| crystal | symmetry | case | functional | remark | result |
|---|---|---|---|---|---|
| Rh3V | P63/mmc, No. 194 | (0001) face, 10.7 Å thin film | HSE12 | - | electronic density of states near the Fermi level (within about 0.2 eV) 0.670 states/eV per atom |
| CuInHfSe4 | Imma | - | SCAN+rVV10 | - | theoretical largest spacing between adjacent energy levels near the Fermi level 0.296 eV; theoretical energy gap between occupied and unoccupied states 0.296 eV |
| Zr5ZnSn3 | P63/mcm | Hg substituting for Zn, 1 in 4 | MS-B86bl | - | electronic density of states near the Fermi level (within about 0.4 eV) 0.722 states/eV per atom |
| MoS4V | - | neutral vanadium antisite on the molybdenum site in a sheet, 36-atom simulation cell | r2SCAN meta-GGA | - | electronic density of states near the Fermi level (within about 0.4 eV) 0.524 states/eV per atom |
| MgSc3Zn | Cmcm, No. 63 | - | DFT (PBEsol) | - | volume 20.8 A^3/atom |
| tetragonal LaVO4 | I41/amd | - | DFT (PBEsol) | - | elastic stiffness coefficient c44 34.23 GPa; νH 0.363; longitudinal sound speed in the polycrystalline material 5.864 km/s; polycrystalline transverse sound velocity 2.720 km/s; Debye temperature from elastic constants 370.1 K |
| AlLuO6Y2 | R-3, No. 148 | - | r2SCAN meta-GGA | - | a-axis lattice constant 5.607 Å; cell parameter along the c axis 13.34 Å |
| ClHf2Pd2Te7 | C2/m, No. 12 | close dopant pair | MACE-MPA-0 (machine-learned potential) | doubtful: it includes the strain energy of another functional's geometry | pair interaction energy (negative = attractive) -0.124 eV |
| In2GaAlTe4 | I-42m | - | HSE06 hybrid DFT | - | theoretical lowest direct bandgap 0.288 eV |
| Mo2Ta3W3 | Immm, No. 71 | (010) face, 11.3 Å thin film | r2SCAN meta-GGA | - | surface energy σ 3.10 J/m² |
| KRhTe2 | R3m | Sn substituting for Rh, 1 in 7 | r2SCAN+rVV10 | - | substitution energy 0.76 eV |
| monoclinic Ba2BiO6Ta | - | rubidium-for-barium substitution, substitution level 1/8 | DFT-LDA | doubtful: it includes the strain energy of another functional's geometry | substitution energy 3.41 eV |
| CoS3V | P21/m, No. 11 | (100) face, 11.6 Å thin film | r2SCAN meta-GGA | doubtful: the average over energy may be far from the value at the Fermi level itself, and can even change the other way | electronic density of states near the Fermi level (within about 0.2 eV) 0.613 states/eV per atom |
| In2NiY | Cmcm, No. 63 | - | r2SCAN meta-GGA | - | heat of formation -0.54 eV/atom |
| AgAl5 | P-3m1, No. 164 | (10-10) face, 12.4 Å thin film | HSE06 hybrid DFT | - | electronic density of states near the Fermi level (within about 0.2 eV) 0.380 states/eV per atom |
| Br2Cl6CsGe2Rb3 | Amm2, No. 38 | - | HSE06 hybrid DFT | - | mean nearest-neighbour (NN) distance of rubidium for a coordination number of 9 3.610 Å |
| zinc-blende ZnS | F-43m, No. 216 | tellurium-for-zinc substitution, substitution level 1/16 | PET-OMat-S (machine-learned potential) | - | substitution energy 3.71 eV |
| F6RhZn | R-3, No. 148 | bismuth-for-rhodium substitution, substitution level 1/4 | DFT (PBEsol) | - | electronic density of states near the Fermi level (within about 0.4 eV) 0.486 states/eV per atom; spin polarisation near the Fermi level -63.00 %; total magnetic moment per cell 3.999 Bohr magnetons; largest local spin magnetic moment μ_spin 0.711 Bohr magnetons |
| MoN4TaW2 | P-6m2, No. 187 | - | DFT (PBEsol) | - | electronic density of states near the Fermi level (within about 0.2 eV) 0.333 states/eV per atom; polycrystalline shear modulus in the Voigt-Reuss-Hill approximation 235.2 GPa; VRH-averaged elastic modulus E 587.8 GPa; elastic stiffness coefficient c11 655.7 GPa; elastic stiffness coefficient c12 233.0 GPa; elastic stiffness coefficient c13 237.8 GPa |
| Cs2NiPt2Se4 | Fmmm, No. 69 | neutral nickel-site vacancy, 36-atom cell, chemical potentials of the pure elements | DFT (PBEsol) | - | defect formation energy 1.47 eV |
| Al4InP5 | I-4m2, No. 119 | germanium-for-indium substitution, substitution level 1/5 | DFT (PBEsol) | - | theoretical largest spacing between adjacent energy levels near the Fermi level 1.428 eV; theoretical energy gap between occupied and unoccupied states 0.000 eV |
| TiNb2 | Cmcm | (001) surface, 4.7 Å film | r2SCAN meta-GGA | - | surface energy σ 2.00 J/m² |
| Sr2NF | Fd-3m | (001) surface, 10.6 Å film | HSE06 hybrid DFT | - | ionisation energy 2.91 eV |
| AlClS | C2/m, No. 12 | selenium-for-sulfur substitution, substitution level 1/12 | HSE06+D3(BJ) | - | theoretical largest spacing between adjacent energy levels near the Fermi level 4.826 eV; theoretical energy gap between occupied and unoccupied states 4.826 eV |